Calculated properties

Formula; Case; Theory; Remark; Isotropic ¹³⁷Ba hyperfine coupling a [MHz]; Axial ¹³⁷Ba hyperfine coupling b (A∥ = a + 2b) [MHz]
monoclinic HfO2; Ba-Ti pair (Ba_Hf–Ti_Hf), charge -3, spin 1/2, about C1 symmetry, nucleus: Ba with 8 O at 2.39 to 3.37 Å, part of the defect, 3.64 Å from the atom with the most spin; DD-PBE0 on HSE06 geometries; the isotropic part lacks core polarization; -1.92; -0.40